Calculated properties

formula & symmetry & system & theory & CBM effective mass [m₀] \\
\hline
monoclinic Hf₃OS₅ & Cm & carriers: electrons & HSE06 with spin-orbit coupling where it matters, over all directions & 0.68 \\
rhombohedral InAsSe₃ & R3m & - & HSE06 with spin-orbit coupling where it matters, over all directions & 0.21 \\
orthorhombic CsZnInAs₂ & Pnma & carriers: electrons & HSE06 with spin-orbit coupling where it matters, over all directions & 0.07 \\
rhombohedral ordered GeSe₀.₅S₀.₅ & R3m & - & r²SCAN, over all directions & 0.26 \\